| crystal | space group | case | functional | remark | total spin magnetic moment of the cell [μB] | max. atomic spin moment ms [μB] |
|---|---|---|---|---|---|---|
| rhombohedral CdAl4P4Se | R3m, no. 160 | neutral aluminum-on-phosphorus antisite defect (site 1 of 4), simulation box of 40 atoms | HSE | doubtful | 0.500 | 0.051 |